DFT results

Ti3Al(10-10) grown on RuAl(100)
functional: r2SCAN+rVV10
work of separation W_sep: 6.68 J/m^2
shortest nearest-neighbor distance across the interface: 2.41 Å
contact potential difference Φ(Ti3Al) − Φ(RuAl): -0.824 eV

LaP(100) grown on Ge(100)
functional: r2SCAN+rVV10
work of separation W_sep: 1.27 J/m^2
shortest nearest-neighbor distance across the interface: 2.36 Å
interface dipole barrier: -0.955 eV

Fm-3m KF(100) on Pm-3m CsPbBr3(100)
functional: r2SCAN+rVV10
work of separation W_sep: 0.309 J/m^2
shortest nearest-neighbor distance across the interface: 2.54 Å
interface dipole barrier: -1.13 eV

film of Si2N2O(010) on Ba2PCl(10-14)
functional: r2SCAN+rVV10 with HSE06 band edges
barrier height for holes going from Si2N2O to Ba2PCl: -2.59 eV
barrier height for electrons going from Ba2PCl to Si2N2O: 2.24 eV

I4/mmm Sr4P2O(001) on Fm-3m Li2Te(110), fit 2
functional: r2SCAN+rVV10
work of separation W_sep: 0.576 J/m^2
shortest nearest-neighbor distance across the interface: 2.48 Å
interface dipole barrier: -0.116 eV

film of CaMg2Sb2(0001) on MoSe2(0001), fit 2
functional: r2SCAN+rVV10 with HSE06 band edges
barrier height for holes going from CaMg2Sb2 to MoSe2: 1.33 eV
barrier height for electrons going from MoSe2 to CaMg2Sb2: 1.10 eV

hexagonal MoS2(0001) grown on NaI(100)
functional: r2SCAN+rVV10
work of separation W_sep: 0.229 J/m^2
shortest nearest-neighbor distance across the interface: 3.64 Å
interface dipole barrier: 0.0527 eV

Au(100)/Y3GaO6(110) interface
functional: r2SCAN+rVV10 with HSE06 band edges
remark: this method failed a lab check: a barrier's change between two metals on one substrate
barrier height Φ_Bn: 2.85 eV
barrier height Φ_Bp: 2.58 eV

AgMg(110)–TaN-ended Ta2N(−12−11) interface
functional: r2SCAN+rVV10
work of separation W_sep: 2.34 J/m^2
effective work of adhesion min(W_sep, 2γ_metal): 2.18 J/m^2
equilibrium wetting angle θ_eq: 0 deg
interfacial spacing d: 2.31 Å

Cu(100) grown on AlGaAs2(001) [zincblende (100)]
functional: r2SCAN+rVV10
remark: this method failed a lab check: work of separation
work of separation W_sep: 1.68 J/m^2

CaTiO3/4H-SiC heterojunction
functional: r2SCAN
remark: a learned potential made the glass
density of the insulating layer: 3.19 g cm⁻³
insulator ε_∞: 3.72

amorphous SiO2/HfO2 interface modified by an oxide layer of 75 at.% U and 25 at.% Nd on a cation basis
functional: r2SCAN
remark: a learned potential made the glass
V_t shift: -0.232 V
increase in stack thickness: 3.78 Å
energy difference ΔE per cation relative to the parent oxide crystal: 0.071 eV

Nb3S4(10-10) grown on NiAl(110)
functional: r2SCAN+rVV10
work of separation W_sep: 1.50 J/m^2
shortest nearest-neighbor distance across the interface: 2.40 Å
contact potential difference Φ(Nb3S4) − Φ(NiAl): -1.23 eV

rhombohedral germanium telluride
functional: r2SCAN+D4
density ρ: 5.94 g cm⁻³
measured: density 6.14 g/cm³

SrMg2As2(10-11) grown on cubic ZrO2(110)
functional: r2SCAN+rVV10
work of separation W_sep: 1.21 J/m^2
shortest nearest-neighbor distance across the interface: 1.91 Å
interface dipole barrier: 0.493 eV

(101)-oriented YCoSi2 surface in Cmcm, No. 63, without spin polarization
functional: r2SCAN
surface energy γ: 1.6 J/m^2

CoPt(001)/BaO(100) interface
functional: r2SCAN+rVV10 with HSE06 band edges
remark: this method failed a lab check: a barrier's change between two metals on one substrate
barrier height Φ_Bn: 0.197 eV
barrier height Φ_Bp: 3.03 eV

monolayer BiOBr on Pb(111)
functional: r2SCAN+rVV10 with HSE06 band edges
remark: this method failed a lab check: a barrier's change between two contacts, against spectra
barrier height Φ_Bn: -0.422 eV
barrier height Φ_Bp: 3.53 eV

Pt(111) grown on Ta5N6(0001)
functional: r2SCAN+rVV10
work of separation W_sep: 3.86 J/m^2
shortest nearest-neighbor distance across the interface: 2.50 Å
contact potential difference Φ(Pt) − Φ(Ta5N6): 1.78 eV

Cu2CdGeSe4(001) grown on Ge(110), fit 2
functional: r2SCAN+rVV10
work of separation W_sep: 0.583 J/m^2
shortest nearest-neighbor distance across the interface: 2.47 Å
interface dipole barrier: -0.406 eV

film of GaP(110) on SnS(100), fit 2
functional: r2SCAN+rVV10 with HSE06 band edges
barrier height for holes going from GaP to SnS: -0.773 eV
barrier height for electrons going from SnS to GaP: 0.211 eV

Y2Si2O7(010) grown on GeS(100)
functional: r2SCAN+rVV10
work of separation W_sep: 1.01 J/m^2
shortest nearest-neighbor distance across the interface: 1.85 Å
interface dipole barrier: -2.07 eV

Co8Si in I4/mmm, No. 139
functional: r2SCAN
adhesion work on the Ru(0001) surface (r2SCAN meta-GGA): 4.14 J/m^2

CdTe(110) grown on Zr3GeO8(101)
functional: r2SCAN+rVV10
work of separation W_sep: 0.805 J/m^2
shortest nearest-neighbor distance across the interface: 2.18 Å
interface dipole barrier: 0.677 eV